Computed values

- triclinic ordered Ba$_{1.5}$Sr$_{0.5}$SnTe$_3$ (P1, No. 1): r²SCAN (remark: doubtful: the cells may differ in a second way, such as a distortion that only some of them made, so their differences needn't come from the stated change) mixing energy relative to Ba$_2$SnTe$_3$ and Sr$_2$SnTe$_3$ in the C2/c structure 1.454 meV per atom